First-principles data

* ZnSe, -3% uniaxial strain along [111]: Stillinger-Weber (force field) strain energy 4.940 meV/atom, stress along the uniaxial loading direction (positive for tension) -2.306 GPa